Within r²SCAN+SOC, La5InAl4 [P4/mmm] is found to have a near-Fermi-level density of states (DOS, window half-width ≈ 0.4 eV) of 0.463 states/eV per atom.
Within vdW-DF-cx, Pt(Ir) in Ir1 Ru5 W2 [I4/mmm, #139] (1 in 4) is found to have a near-Fermi-level density of states (DOS, window half-width ≈ 0.4 eV) of 0.774 states/eV per atom.
Within DFT-LDA, B1 Mg2 Pd2 Pt4 [I4/mmm, #139] is found to have a near-Fermi-level density of states (DOS, window half-width ≈ 0.4 eV) of 0.535 states/eV per atom.
O1 Zr3 [R-3c, #167] was studied in r2SCAN meta-GGA, where its near-Fermi-level density of states (DOS, window half-width ≈ 0.4 eV) equals 0.523 states/eV per atom.
Within r2SCAN meta-GGA, Co1 Fe12 Ge3 [Pm-3m, #221] is found to have a near-Fermi-level density of states (DOS, window half-width ≈ 0.4 eV) of 0.678 states/eV per atom, a DOS spin polarization near E_F of -46.65 % and a maximum atom-resolved spin moment of 2.833 Bohr magnetons.
Co1 Fe1 Mn2 Ni2 Pd2 [P2/m, #10] was studied in r2SCAN meta-GGA, where its near-Fermi-level density of states (DOS, window half-width ≈ 0.4 eV) equals 0.748 states/eV per atom, its DOS spin polarization near E_F equals -39.65 % and its maximum atom-resolved spin moment equals 3.500 Bohr magnetons.
P(Ge) (site 3 of 10) in C1 Ge10 Si5 [Pm, #6] (1 in 20) was studied in HSE06 hybrid DFT, where its near-Fermi-level density of states (DOS, window half-width ≈ 0.4 eV) equals 0.091 states/eV per atom.
Within rVV10, Bi10Te3 [R-3m] is found to have a near-Fermi-level density of states (DOS, window half-width ≈ 0.4 eV) of 0.208 states/eV per atom.
Ga(Ge) in B2 Ge1 V5 [Fmmm, #69] (1 in 4) was studied in BLYP, where its near-Fermi-level density of states (DOS, window half-width ≈ 0.4 eV) equals 0.551 states/eV per atom.
Within r2SCAN meta-GGA, O1 Pb2 Ti6 [P-3m1, #164] is found to have a near-Fermi-level density of states (DOS, window half-width ≈ 0.4 eV) of 0.940 states/eV per atom.
Pb substituting for Pt in Ca2PtNiN [P4/mmm] (1 in 6) was studied in HSE06 hybrid DFT, where its near-Fermi-level density of states (DOS, window half-width ≈ 0.4 eV) equals 0.380 states/eV per atom.
He(i) (q = 0) in Ba1 Mn2 Sn2 [I4/mmm, #139] (25-atom cell) was studied in DFT-LDA, where its near-Fermi-level density of states (DOS, window half-width ≈ 0.4 eV) equals 0.584 states/eV per atom, its net μ_spin per cell equals 0.000 Bohr magnetons and its maximum atom-resolved spin moment equals 3.348 Bohr magnetons.